First-principles data

amorphous mixed oxide of indium, gallium and zinc in the atomic proportions 1:1:2, O atom (bonded to 2 In and 2 Zn; 3.67 Å from the defect) at interstitial H (charge -1; as a hydroxyl; nearest metals Zn at 2.2 Å, In at 2.4 Å, Zn at 2.4 Å, Zn at 2.7 Å and Zn at 3.0 Å) / r²SCAN (remark: not checked against measurements; a learned potential made the glass; it may ionize in a larger cell; metals trap two of the electrons, and in HSE06 such forms are almost never as stable as charge +1; without the cell's charged background, about 0.2 eV higher per unit of positive charge; with the core hole its sign may differ) / initial-state O 1s core-level binding energy shift relative to the O average in the defect-free film -0.17 eV / ΔE_B(O 1s, initial state) with respect to the same site in the defect-free cell -0.20 eV